## K5AuSb2 [R-3m]
r²SCAN+rVV10 results
mean K Bader volume: 24.9 Å³
mean Au Bader volume: 41.7 Å³
mean Sb Bader volume: 60.2 Å³

## FeIr₂ [I4₁/amd, no. 141]
HSE06 results
calculated VBM–CBM gap: 0.00 eV

## BaMgAu₂Al₂ [P3̄m1, no. 164]
r2SCAN results
elastic stiffness constant C11: 136 GPa
elastic stiffness constant C12: 56.2 GPa
elastic stiffness constant C13: 28.2 GPa
elastic stiffness constant C33: 104 GPa
elastic stiffness constant C44: 23.5 GPa
elastic stiffness constant C14: 0.7 GPa

## Rb3(O2)2F [Immm]
r2SCAN results
rate of change of the band gap with pressure: -32.8 meV/GPa
calculated volumetric deformation potential of the energy gap: 0.78 eV
calculated logarithmic volume derivative of the minimum direct bandgap: 0.96 eV
logarithmic derivative of the magnetic moment with respect to volume: 0.05
bulk modulus of elasticity: 23.6 GPa

## LiMgAuSn [F4̄3m, no. 216]
r2SCAN results
optical absorption per unit volume of a small spherical particle in water between 400 and 700 nm: 7.7 μm²/μm³
optical absorption per unit volume of a small spherical particle in water between 700 and 1350 nm: 4.2 μm²/μm³

## Ca₄PuH₁₀ [R3̄m, no. 166]
r2SCAN results
E_f: -0.64 eV per atom

## Cm2SiCl2 [P-3m1]
r²SCAN+rVV10 results
splitting between the top valence band and the next same-spin band: 0.00 eV

## Y2Ir3Al9 [Cmcm]
r2SCAN results
intensity reflection coefficient at 450 nm: 48 %
intensity reflection coefficient at 550 nm: 48 %
intensity reflection coefficient at 633 nm: 44 %
intensity reflection coefficient at 650 nm: 44 %

## PdCuSn₂ [P2₁/m, no. 11]
r2SCAN results
Sn 5p electron count per atom (filled states): 2.6
tin 5p band centre (filled states only, Fermi level at zero): -3.51 eV

## Na₃Sr₂PdO₆ [C2/m, no. 12]
HSE06 results
calculated smallest direct gap: 0.58 eV

## Cr₃TeBr₇ [P3m1, no. 156]
r²SCAN+U+rVV10 results
E_above_hull: 9 meV atom⁻¹
ρ: 4.75 g/cm3
E_form (SOC): -0.887 eV per atom

## K₃InSb₂ [Ibam, no. 72]
r²SCAN+rVV10 results
E_above_hull: 0.0 meV atom⁻¹
atomisation energy per atom: 2.40 eV per atom
ρ: 3.39 g/cm3
E_form (SOC): -0.566 eV per atom